* PdAuAg [No. 5]: EAM (force field) min. optical phonon freq. at Γ (imag. as negative) 66.64 cm-1
* Mn2Al3Si2 [No. 8]: DFT-PBEsol min. optical phonon freq. at Γ (imag. as negative) 125.0 cm-1
* Ti2TaNb8 [No. 12]: DFT-PBEsol min. optical phonon freq. at Γ (imag. as negative) 73.72 cm-1
* Mg2NiBr6 [No. 12]: rVV10 min. optical phonon freq. at Γ (imag. as negative) 51.61 cm-1
* NiAu2 [I4/mmm]: EAM (force field) min. optical phonon freq. at Γ (imag. as negative) 75.93 cm-1
* Fr2WBr6 [No. 225]: PET-MAD-S 1.6 (machine-learned potential) min. optical phonon freq. at Γ (imag. as negative) -83.89 cm-1
* ScTiPd2 [P4/mmm]: DFT-PBEsol min. optical phonon freq. at Γ (imag. as negative) 90.62 cm-1
* Ag2SnS2Te [No. 36]: DFT-PBEsol min. optical phonon freq. at Γ (imag. as negative) 21.66 cm-1
* ZrNb3Al2C2 [No. 156]: DFT-PBEsol min. optical phonon freq. at Γ (imag. as negative) 79.56 cm-1
* Cd2HgSeTe2 [No. 36]: PET-OMat-S (machine-learned potential) min. optical phonon freq. at Γ (imag. as negative) 24.81 cm-1
* NbTi5C6 [C2/m]: DFT-PBEsol min. optical phonon freq. at Γ (imag. as negative) 233.1 cm-1
* TaNiCu [P-6m2]: DFT-PBEsol min. optical phonon freq. at Γ (imag. as negative) 95.36 cm-1
* YIrO4 [No. 14]: DFT-PBEsol min. optical phonon freq. at Γ (imag. as negative) 67.46 cm-1
* Pt5Al [No. 12]: DFT-PBEsol min. optical phonon freq. at Γ (imag. as negative) 54.92 cm-1
* Li2BaSrBi2 [No. 164]: PET-OMat-S (machine-learned potential) min. optical phonon freq. at Γ (imag. as negative) 50.96 cm-1
* CaSn4Se6 [No. 35]: DFT-PBEsol min. optical phonon freq. at Γ (imag. as negative) 14.52 cm-1